First-principles data

compound & symmetry & method & E$_{form}$ [eV per atom] & experiment \\
\hline
ZrCa$_2$P$_2$Cl$_2$ & R$\bar{3}$m, no. 166 & DFT-PBE & -1.77 & - \\
RhLiSe$_2$ & Pnnm, no. 58 & r²SCAN+rVV10 & -0.74 & - \\
ScNiGe & Pnma & DFT-r2SCAN & -0.85 & - \\
Sn$_6$Ni$_6$K & R$\bar{3}$m, no. 166 & r²SCAN+rVV10 & -0.18 & - \\
BiBaSb & P2$_1$/m, no. 11 & DFT-r2SCAN & -0.84 & - \\
B$_2$SeS & Pmn2$_1$, no. 31 & r²SCAN+rVV10 & -0.17 & - \\
NaLi2TaTe4 & P-42m & DFT-r2SCAN & -0.79 & - \\
Mn$_2$LiN$_3$ & Cmc2$_1$, no. 36 & DFT-r2SCAN & -0.43 & - \\
Hf2FeCoAs2 & P-4m2 & DFT-PBE & -0.62 & - \\
Mn$_2$OF$_5$ & P1, no. 1 & DFT-HSE06 & -2.36 & - \\
LuOCl & Pmmn & DFT-r2SCAN & -3.31 & LuOCl (phase not stated): formation enthalpy = -990 kJ/mol (298 K) \\
CdCaF$_4$ & P4/mmm, no. 123 & DFT-r2SCAN & -3.38 & - \\